[MS-PBEl] BaPdCl4 (space group Pbcn) (remark: doubtful: it includes the strain energy of another functional's geometry): ΔEf = -1.54 eV per atom
[r2SCAN meta-GGA] Ga3Al2P2Sb3 (space group No. 8): theoretical bandgap energy = 0.86 eV
[SevenNet-0 (machine-learned potential)] Co5Cu2 (space group No. 71): bulk modulus B0 = 175 GPa
[BEEF-vdW] ScIr2Ga4 (space group No. 166): DOS near EF (about ±0.4 eV) = 0.452 states/eV per atom